Calculated properties

We ran HSE06 on In2Ga3PAs4 in R3m and found that its computed VBM–CBM gap is 0.8 eV.
When Ge3 Ru4 Si1 in R3, no. 146 (-0.75% biaxial strain parallel to (0001)) is calculated with HSE06@PBE (remark: doubtful: the k-points may have missed a band edge, or a crossing of bands), the computed VBM–CBM gap is 0.4 eV.
When O2 Pb1 Sn1 in Cmc21, no. 36 (under an applied pressure of 1 GPa) is calculated with rev-vdW-DF2, the atomic volume is 18 Å3/atom.
When Ag2 Nb3 S6 Te1 in Amm2, no. 38 is calculated with r²SCAN, the DOS near E_F (about ±0.4 eV) is 0.360 states/eV per atom.
When Si1 Sn1 in R-3m, no. 166 is calculated with r²SCAN, the DOS near E_F (about ±0.2 eV) is 0.181 states/eV per atom, the average Fermi velocity is 4.494 10⁵ m/s, the VRH shear modulus G is 28.15 GPa, the polycrystalline Young's modulus (Hill) is 72.35 GPa, the elastic stiffness c11 is 83.97 GPa and the elastic stiffness c12 is 36.84 GPa.
When Hf1 N7 Ta2 V4 in C2/m, no. 12 is calculated with PBE, the DOS near E_F (about ±0.4 eV) is 0.521 states/eV per atom.
We ran GFN1-xTB (tight binding) on In4SbP3 in P-43m (+2.4% biaxial strain in the (001) plane, other dimensions held) (remark: without LO-TO splitting) and found that its top zone-centre optical mode is 296 cm-1.
We ran rev-vdW-DF2 on C3 Si3 Sn2 Ti2 in R3m, no. 160 and found that its DOS near E_F (about ±0.2 eV) is 0.591 states/eV per atom, its spin polarization ratio near the Fermi energy is 11.69 % and its maximum spin magnetic moment on a single atom is 0.378 μ_B.
We ran PBE on Al4 Cu2 Ni1 Pt1 in Pmmm, no. 47 (-2% biaxial strain parallel to (001)) and found that its DOS near E_F (about ±0.2 eV) is 0.258 states/eV per atom, its strain energy is 2.960 meV per atom and its avg. in-plane stress (+ = tension) is -1.391 GPa.
When Al4 Cu1 Pt1 in Cmmm, no. 65 (under an applied pressure of 6 GPa) is calculated with EAM (force field), the atomic volume is 16 Å3/atom.
When SbAl5PAs5 in Cm is calculated with MACE-MPA-0 (machine-learned potential) (remark: without LO-TO splitting), the top zone-centre optical mode is 413 cm-1.
We ran PBEsol+D3(BJ) on lithium bisulfide (LiHS) in Ama2, no. 40 (remark: doubtful: it includes the strain energy of another functional's geometry) and found that its ΔH_f is -0.8 eV/atom. In experiments on LiHS (phase not stated), the formation enthalpy is -60.1 kcal/mol, or -0.869 eV/atom (298 K).
When Mo3 S4 Se4 Sn1 in Pmm2, no. 25 is calculated with PBE+D3(BJ), the DOS near E_F (about ±0.4 eV) is 0.238 states/eV per atom.
When Cr1 F5 K1 Rb1 in C2/m, no. 12 is calculated with PBE+U, the length of lattice vector a is 13.65 angstrom, the lattice parameter b is 5.831 angstrom, the length of lattice vector c is 7.618 angstrom and the cell angle beta (conventional cell) is 118.4 °.
We ran rev-vdW-DF2 on 2H-tungsten(IV) telluride (-4.5% biaxial strain parallel to (0001)) and found that its atomic volume is 24 Å3/atom.
We ran GFN1-xTB (tight binding) on C6 Si5 Sn1 in P3m1, no. 156 and found that its computed VBM–CBM gap is 1.8 eV.
When B4 Fe3 Ti1 in Pm, no. 6 is calculated with PBE, the mean distance between the titanium site and the 7 closest atoms is 2.284 angstrom.
When Fe1 Hf1 Ta2 in P4/mmm, no. 123 is calculated with PBE, the DOS near E_F (about ±0.2 eV) is 0.819 states/eV per atom, the average Fermi velocity is 3.894 10⁵ m/s, the spin polarization ratio near the Fermi energy is 0.29 % and the maximum spin magnetic moment on a single atom is 0.850 μ_B.
When Ga1 In1 N2 in P-4m2, no. 115 (+1% [100] uniaxial strain) is calculated with GFN1-xTB (tight binding), the atomic volume is 15 Å3/atom.
When Fe6GaBi in P-6m2 (spins ferromagnetic) is calculated with PW91, the total magnetic moment per atom is 1.6 μ_B/atom.
We ran PBE+U on Co4 Eu2 Ge1 Si3 in P4mm, no. 99 and found that its maximum spin magnetic moment on a single atom is 6.690 μ_B.
When In2 O6 Si1 Sn1 in I4/m, no. 87 is calculated with LDA, the computed VBM–CBM gap is 0.0 eV.
We ran PBE+D3 on In2PI in R3m (at 2 GPa) and found that its computed VBM–CBM gap is 0.5 eV.
We ran PBE on a 2D form of Se6 Sn2 V1 (under an in-plane biaxial strain of +3%) and found that its workfunction is 5.8 eV.
We ran PBEsol+SOC on Hf1 Ni2 Ta1 in P4/mmm, no. 123 and found that its computed VBM–CBM gap is 0.0 eV.
We ran HSE06 on O2 Sn1 Sr1 in Cmc21, no. 36 and found that its computed VBM–CBM gap is 1.6 eV.
When lead manganite (PbMnO3) in P63/mmc, no. 194 is calculated with PBE, the total magnetic moment per atom is 0.6 μ_B/atom.
When CsRb in P4/mmm (-1.2% biaxial strain in the (001) plane) is calculated with PBE, the density is 1.795 g/cc, the average nearest-neighbor distance ⟨d_NN⟩ is 5.105 angstrom and the shortest Cs nearest-neighbour distance is 5.105 angstrom.
When Cd1 Hg1 Te2 in P3m1, no. 156 (under an applied pressure of 2 GPa) is calculated with PBE, the atomic volume is 35 Å3/atom.
We ran PW91 on Al1 In2 P1 Sb2 in P3m1, no. 156 and found that its computed VBM–CBM gap is 0.0 eV.
When PbZnTe2 in R-3m is calculated with AM05, the atomic volume is 28 Å3/atom.
When La2 Lu1 O6 Sc1 in Pm, no. 6 (+1% [001] uniaxial strain) is calculated with CHGNet 0.3.0 (machine-learned potential), the atomic volume is 15 Å3/atom.